* CoO10P2Ti2 (space group P21/c, No. 14): r2SCAN+U average on-site harmonic force constant for cobalt 183 N/m, average on-site harmonic force constant for titanium 420 N/m, average on-site harmonic force constant for phosphorus 988 N/m, average on-site harmonic force constant for oxygen 329 N/m
* infinite-layer CaCuO2, at a temperature of 600 K: r²SCAN κ_L along a in a single 100 nm grain 4.8 W/(m K), b-axis lattice thermal conductivity of a single 100 nm grain 4.8 W/(m K), lattice thermal conductivity along the c axis within a single 100 nm grain 3.4 W/(m K)